When an O atom (bonded to 2 Si at 1.60 to 1.61 Å with an angle of 155°; 5.3 Å from the defect's centre; 6.1 Å into the amorphous SiO2 from the other interface) at an O vacancy (charge +1; spin moment 1 μB; 4.6 Å into the amorphous SiO2 from the interface) in a stack of SiO2 on 4H-SiC(1-100) is calculated with PBEsol ΔSCF on HSE06 geometries (remark: atoms' shifts narrowly missed their lab check; one small model of the interface; the mean of any spin-split line; atoms move off their sites), the core-level O 1s binding-energy shift (relative to the mean line inside the amorphous SiO2 without the defect) is 0.16 eV.